Simulation summary

Q: What does HSE give for ordered Cs₂AuAs₀.₅P₀.₅ (Amm2)?
A: The Debye temperature from elastic constants is 94.33 K.